r2SCAN predicts that Pb2BaIF5 (space group P4/nmm, no. 129) has an E above hull of 0.0 meV/atom, a cohesive energy (E_coh) of 4.32 eV atom⁻¹, a density of 7.02 g cm⁻³ and a formation energy E_f calculated with spin–orbit coupling (SOC) of -2.764 eV atom⁻¹. r²SCAN+U and PBEsol+U predicts that MnCo3Te4 (space group P-43m, no. 215) has a strongest IR peak position of 192 cm-1, an integrated molar absorption coefficient of the strongest IR band of 320 km/mol, a sum of IR intensities of 626 km/mol and a maximum polar-mode LO frequency ωLO of 223 cm-1. r2SCAN gives Ta2Ni3Se8 (space group Pbam) (remark: without LO-TO splitting) a highest optical phonon frequency at Γ of 307 cm-1. r²SCAN+U predicts that RbNa7Co2O6 (space group C2/m) has a square root of the per-axis mean-square displacement (MSD) of Rb at 298 K of 0.176 Å, a square root of the per-axis mean-square displacement (MSD) of Na at 298 K of 0.124 Å, a square root of the per-axis mean-square displacement (MSD) of Co at 298 K of 0.099 Å and a square root of the per-axis mean-square displacement (MSD) of O at 298 K of 0.114 Å. r²SCAN + spin-orbit coupling predicts that electrons in the conduction band of InGeSe (space group R-3m, no. 166) (remark: The undoped crystal's own electrons and holes change the coefficient by 10 μV/K or more up to 10¹⁸ per cm³ at 900 K, and the second set's often at heavier doping and lower temperature too. Those values hang on the gap, and on giving electrons and holes the same relaxation time. r2SCAN usually makes a gap too narrow. HSE06 gives these bands a gap of 0.72 eV) has a Seebeck coefficient α for a doping density of 1e+18/cm³ at 900 K of -205 μV/K and a Seebeck coefficient α for a doping density of 1e+19/cm³ at 900 K of -151 μV/K. r²SCAN+rVV10 predicts that Tl2O (space group R-3m, no. 166) has a vib. free energy (50 K) of 20 meV/atom, a vib. free energy (100 K) of 11 meV/atom, a vib. free energy (200 K) of -20 meV/atom, a vib. free energy (298 K) of -63 meV/atom, a vib. free energy (600 K) of -237 meV/atom and a vib. free energy (1000 K) of -528 meV/atom. HSE06 + spin-orbit coupling gives holes in AgNO3 (space group Pbca) a Seebeck coefficient α for a doping density of 1e+18/cm³ at 900 K of 755 μV/K, a Seebeck coefficient α for a doping density of 1e+19/cm³ at 900 K of 557 μV/K, a Seebeck coefficient α for a doping density of 1e+20/cm³ at 900 K of 359 μV/K and a Seebeck coefficient α for a doping density of 1e+21/cm³ at 900 K of 169 μV/K. r2SCAN predicts that Ba3Li4As4 (space group Immm, no. 71) has a largest phonon frequency in the Brillouin zone of 393 cm-1, an arithmetic mean of the phonon frequencies of 170 cm-1, a Debye temperature ΘD based on the mean phonon frequency ⟨ω⟩ of 326 K, a largest gap in the vibrational density of states (VDOS) of 59 cm-1, a ZPVE of 31.6 meV/atom and a cv at 298 K of 0.346 J g⁻¹ K⁻¹. r²SCAN + spin-orbit coupling predicts that electrons in the conduction band of InCu4Y (space group F-43m, no. 216) (remark: The undoped crystal's own electrons and holes change the coefficient by 10 μV/K or more up to 10²⁰ per cm³ at 300 K, up to 10²⁰ at 600 K and up to 10²⁰ at 900 K, and the second set's often at heavier doping and lower temperature too. Those values, of which some even have their sign reversed, hang on the overlap, and on giving electrons and holes the same relaxation time. r2SCAN can close a real gap. HSE06 gives these bands no gap) has a Seebeck coefficient α for a doping density of 1e+18/cm³ at 600 K of 8 μV/K, a Seebeck coefficient α for a doping density of 1e+19/cm³ at 600 K of 4 μV/K, a Seebeck coefficient α for a doping density of 1e+20/cm³ at 600 K of -34 μV/K and a Seebeck coefficient α for a doping density of 1e+21/cm³ at 600 K of -60 μV/K. r²SCAN and r²SCAN+rVV10 predicts that Ba5SeS4 (space group Immm) has a maximum polar-mode LO frequency ωLO of 251 cm-1. r2SCAN gives Ti3O3N2 (space group Cmc2_1, no. 36) (600 K) a κL ∥ a (within one 100 nm grain) of 3.9 W/mK, an intragranular κ_lat along the b axis (grain size 100 nm) of 3.1 W/mK and a lattice thermal conductivity κL of an individual 100 nm crystallite along the c axis of 3.4 W/mK. HSE06 gives AlGaMgO4 (space group P4_122, no. 91) a high-frequency dielectric constant of 3.10, a refraction index of 1.76, a linear birefringence of 0.000, a sub-bandgap reflectance of 0.076 and an αe of 6.81 Å³ per formula unit. r²SCAN + spin-orbit coupling predicts that GaSr3N3 (space group P6_3/m, no. 176) (remark: The undoped crystal's own electrons and holes change the coefficient by 10 μV/K or more up to 10¹⁹ per cm³ at 900 K, and the second set's often at heavier doping and lower temperature too. Those values, of which some even have their sign reversed, hang on the gap, and on giving electrons and holes the same relaxation time. r2SCAN usually makes a gap too narrow. HSE06 gives these bands a gap of 1.43 eV) has an intrinsic Seebeck coefficient at 600 K with DOS scattering of -696 μV/K and an intrinsic Seebeck coefficient at 900 K with DOS scattering of -445 μV/K. r2SCAN gives IrMgY2O6 (space group P2_1/c, no. 14) (remark: without LO-TO splitting) a highest optical phonon frequency at Γ of 688 cm-1. r2SCAN gives LaSF (space group P6_3/mmc, no. 194) (300 K) an upper cut-off frequency enclosing 50% of the integrated spectral thermal conductivity κ(ω) for 100 nm grains of 96 cm-1 and an upper cut-off frequency enclosing 90% of the integrated spectral thermal conductivity κ(ω) for 100 nm grains of 180 cm-1. r²SCAN + spin-orbit coupling gives p-type transport in C2H3KN8O2 (space group P-1, no. 2) (remark: The holes are so heavy that they may hop rather than move in bands, which the calculation assumes) a Seebeck coefficient α for a doping density of 1e+18/cm³ at 900 K of 766 μV/K, a Seebeck coefficient α for a doping density of 1e+19/cm³ at 900 K of 568 μV/K, a Seebeck coefficient α for a doping density of 1e+20/cm³ at 900 K of 369 μV/K and a Seebeck coefficient α for a doping density of 1e+21/cm³ at 900 K of 166 μV/K.